MoCl5 adsorbed on a full inhibitor layer of butanethiol (bound by BuSH → C4H9S* + H*; 5.1 per nm²), less one molecule per cell, on bare C54 TiSi2(001) surface (surface cell area 1.57 nm²) was studied in r²SCAN+rVV10 (remark: not checked against measurements; includes a rearrangement of the surface; the slab has a lower form), where its molecular adsorption energy, E(surface + molecule) − E(surface) − E(molecule) equals -2.34 eV.